fluorine incorporated in place of oxygen in the amorphous In<sub>2</sub>O<sub>3</sub> network, on a fourfold-coordinated O site with In neighbors at 2.06, 2.13, 2.21 and 2.44 Å in the defect-free host | DD-PBE0 (remark: a learned potential made the glass; not checked against measurements; one site in one model) | Fermi level, counted upwards from the conduction band minimum, at which the ion takes two electrons and parts into a neutral O vacancy and a distant ion (charge +1): 0.26 eV
MIM structure with a monoclinic ZrO<sub>2</sub>(010) dielectric, TiN(001) electrodes and 5.5 × 10¹⁴ cm⁻² of excess O, O atom (bonded to 1 B at 1.35 Å, 1 Zr at 1.97 Å and 1 Ti at 2.13 Å; bonded to the added B; 1.7 Å into the monoclinic ZrO2(010) from the electrode's outer plane) at interstitial B (1.2 Å outside the electrode's outer plane) in a stack | r²SCAN ΔSCF (remark: atoms' shifts narrowly missed their lab check; one small model of the interface; includes a wider rearrangement of the stack) | O 1s binding energy shift with respect to the same atom without the defect: 1.80 eV
O vacancy near the SiO<sub>2</sub>/Si<sub>0.5</sub>Ge<sub>0.5</sub>(001) interface, with Si<sub>0.5</sub>Ge<sub>0.5</sub> strained to Si, 0.9 Å into the Si0.5Ge0.5 from interface 1, total charge 0, reaction: Si-Si + H2O → Si-OH + H-Si | HISS (remark: one path at one site in one model; the bonds that change differ from those named; the reactants have a lower arrangement; not checked against measurements) | energy change from the isolated neutral site and gaseous H<sub>2</sub>O to the initial state: 0.08 eV
Si_2O≡Si• dangling bond with added SH, near the Al<sub>2</sub>O<sub>3</sub>/Si(001) interface, depth 0.6 Å in the Si, lower (001) face against Al<sub>2</sub>O<sub>3</sub>, interface 2 | HSE06 (remark: one site in one model; the site was built around H, so may be tight; a lower structure may be missing; the passivant also bonds to other atoms; not checked against measurements) | passivation reaction energy (negative if exothermic) exchanging atoms with orthorhombic S8 and H2 molecules (Fermi level at mid-gap of Si): -2.04 eV | defect passivation energy with H<sub>2</sub>S as the reactant and 1/2 H<sub>2</sub> as the byproduct (Fermi energy at the center of the silicon bandgap, negative if exothermic): -1.61 eV
amorphous multicomponent oxide with In, Ga and Zn cations in a mole ratio of 1:3:2, Zn atom (bonded to 4 O; 2.92 Å from the defect) at an O vacancy (charge +2; the missing O was bonded to 1 In and 2 Ga; nearest metals Ga at 2.4 Å, In at 2.5 Å, Ga at 2.5 Å, Zn at 2.9 Å and Zn at 3.3 Å) | HSE06 on r²SCAN geometries (remark: such values missed their lab check; a learned potential made the glass) | ⁶⁷Zn NQCC (C_Q): 10.5 MHz
trimethylsilylated α-cristobalite SiO<sub>2</sub>(101) (2.4 OSiMe3/nm², 2.4 OH/nm²), C atom (in a molecule with no bond to the surface; bonded to 3 H and C; one of 4 alike) of intact adsorbed Hf(NEtMe)4, surface coverage 0.61 nm⁻² | r²SCAN ΔSCF on r²SCAN+rVV10 geometries (remark: not checked against measurements; one of several forms of this termination) | C 1s photoelectron peak shift on the binding-energy scale, taking C bonded to 3 H and one C in vapor-phase TEMAH as zero: -0.79 eV | initial-state C 1s CLS vs. C bonded to 3 H and C in gas-phase Hf(NEtMe)4: -0.05 eV | final-state effect on the carbon 1s binding-energy shift relative to carbon bonded to 3 H and C in gas-phase Hf(NEtMe)4: -0.74 eV
Mg adatom on clean anatase-TiO<sub>2</sub>(101), single-adatom limit | PBEsol (remark: the same calculation in r2SCAN+rVV10 missed its lab check on metal adatoms; the adatom is metastable, as it's lower once it enters or rearranges the surface; it lies within the top layers, so is no ordinary adatom) | energy change on adsorbing an isolated atom on the surface (negative if bound): -3.082 eV
clean Si0.25Ge0.75(001)-2×1, band of the Si-H stretch of SiH bonded to two Ge and Si (one mode per cell) at the reacting site after the step SiH3CH3(g) → SiH2CH3* + H* (at the two atoms of one dimer (bare Si and bare Si)), 2.5 nm² cell | PBEsol (remark: the product may have lower forms) | ν̃_harm: 2082 cm⁻¹
amorphous In-Ga oxide (In:Ga = 1:5), O atom (bonded to 3 Ga; 3.40 Å from the defect) at an O vacancy holding one H (charge +1; as H on metal; the missing O was bonded to 1 In and 2 Ga; nearest metals Ga at 1.8 Å, In at 2.3 Å, Ga at 3.0 Å, Ga at 3.6 Å and Ga at 3.7 Å) | LAK on r²SCAN geometries (remark: such values missed their lab check; a learned potential made the glass; includes a lasting rearrangement of the glass) | ¹⁷O quadrupole coupling C_Q (eQV_zz/h): 4.74 MHz
aqueous oxidation of the Ge-Ge bond of GeH3-GeH3 (a cluster model of germanium) by H2O2 with F⁻, extra explicit H2O: 3, etchant: 1 M and preassociated, oxidation: single-step | ωB97M-V/C-PCM//B3LYP-D4 (remark: this method missed its lab check) | free energy of the pre-reaction complex with respect to the isolated reactants at 25 °C: 36.2 kJ mol⁻¹ | Gibbs energy of the transition state relative to the separated reactants (2 Ge-O bonds form, Ge-Ge breaks, O-O breaks and H transfer, 25 °C): 158.6 kJ mol⁻¹ | Gibbs free energy of the product complex relative to the separated reactants at 25 °C: -312.6 kJ mol⁻¹
Cl atom transfer from adsorbed NiCl<sub>2</sub> to the Al-terminated NiAl(100) surface, leaving NiCl* | harmonic transition-state theory on r²SCAN+rVV10//rev-vdW-DF2 (remark: the same calculation in rev-vdW-DF2 missed its lab check on barriers; it probably has a faster way to split) | log10 of the forward rate constant in s⁻¹ at 200 °C: 10.3 | log10 of the forward rate constant in s⁻¹ at 300 °C: 10.8 | log10 of the forward rate constant in s⁻¹ at 400 °C: 11.0 | log10 of the backward rate constant in site⁻¹ s⁻¹ at 300 °C and unit coverages: 9.9 | log10 of the reactive sticking probability at 300 °C: 0.0
Al(C<sub>2</sub>H<sub>5</sub>)<sub>2</sub>Cl adsorbed on the Al-terminated RuAl(100) surface | r²SCAN+rVV10//rev-vdW-DF2 (remark: the same calculation in rev-vdW-DF2 missed its lab check on binding energies) | adsorption Gibbs free energy ΔG<sub>ads</sub>(T, p) at T = 400 °C and p = 10 Pa, harmonic approximation: -0.09 eV
an extra Mo atom in amorphous TiSi2O6, mean over cells' lowest sites | DD-PBE0 on r²SCAN geometries (remark: not checked against measurements; a learned potential made the glass) | E(+3/+2) - E<sub>VBM</sub>: 3.64 eV | E(+2/+1) - E<sub>VBM</sub>: 4.51 eV
VSi<sub>2</sub> (P6<sub>2</sub>22, hexagonal), cleavage along the (10-11) plane, C40-type, non-planar (corrugated) cut, the halves interpenetrating by 0.03 Å, both faces Si-terminated | r2SCAN (remark: r2SCAN probably overstates the clean faces' magnetism; this cut was chosen for its relaxed work, and a flat one may break fewer bonds) | maximum local magnetic moment at a rigid opening of 0.45 Å: 0.32 Bohr magnetons | maximum local magnetic moment at a rigid opening of 0.6 Å: 0.36 Bohr magnetons | maximum local magnetic moment at a rigid opening of 0.8 Å: 0.44 Bohr magnetons | maximum local magnetic moment at a rigid opening of 1.05 Å: 0.56 Bohr magnetons | maximum local magnetic moment at a rigid opening of 1.4 Å: 0.68 Bohr magnetons | maximum local magnetic moment at a rigid opening of 1.9 Å: 0.66 Bohr magnetons
wurtzite AlN (P6<sub>3</sub>mc, hexagonal), Ir atom occupying an Al lattice site, charge +1, spin 1/2, about C1 symmetry, nucleus: Ir with 4 N at 1.97 to 2.06 Å, part of the defect and with the most spin | r²SCAN on HSE06 geometries | integrated spin magnetization in the atom's Voronoi volume: 0.547 electrons
crystalline Si<sub>3</sub>Ge (P-4m2) with 3.8×10²⁰ cm⁻³ of As impurities at 1.04% Si-site occupancy, ordered alloy, neutral dopant supercell, mm2 site bonded to 2 Si and 2 Ge, cell not relaxed after doping (undoped r2SCAN lattice), no spin-orbit | HSE06 on r²SCAN geometries (remark: this method missed its lab check; another form is close in energy, and other methods may prefer it; the sampled k-points may miss some valleys) | optical effective mass of the undoped host with the same number of electrons added in a jellium background: 0.419 m_0 | unscreened plasma frequency of the undoped host with the same number of electrons in a jellium background: 1.11 eV